Simulation summary

hydrogen interstitial defect in amorphous In-Ga-Zn oxide of metal composition In:Ga:Zn = 5:1:6 (162-atom sample no. 3, Fermi level at the conduction band minimum, against ½H2) was studied in HSE06 (relaxed in HSE06) (remark: a learned potential made the glass; the activation energy is too high, to judge by measurements), where its lowest formation energy plus long-range migration barrier (charge +1) equals -0.14 eV.
Within DD-PBE0, interstitial H in amorphous In2O3 (in cells of 150 atoms) (150-atom sample no. 5, Fermi level at the conduction band minimum, against ½H2) (remark: a learned potential made the glass; the activation energy is too high, to judge by measurements on In-Ga-Zn oxides) is found to have a lowest formation energy plus long-range migration barrier (charge +1) of -0.03 eV.
Within DFT-r2SCAN, amorphous indium gallium oxide (In:Ga = 1:2 in atomic ratio) with interstitial hydrogen (180-atom sample no. 6, Fermi level at the conduction band minimum, against ½H2) (remark: a learned potential made the glass; the activation energy is too high, to judge by measurements) is found to have a lowest formation energy plus long-range migration barrier (charge +1) of 0.31 eV.